Calculated properties

Crystal & Symmetry & Method & Result \\
\hline
hexagonal Sc4As3Te & P63/mmc, No. 194 & r2SCAN & ⟨V_Bader⟩(Sc) 11.4 Å³; ⟨V_Bader⟩(As) 30.5 Å³; ⟨V_Bader⟩(Te) 36.3 Å³ \\
tetragonal Sr-Au-In-Sn compound Sr2Au3In4Sn & P-4m2, No. 115 & r2SCAN & hyperbolic window width 0.00 eV; average interband dielectric loss factor ε″ over the 800–2500 nm band 36 \\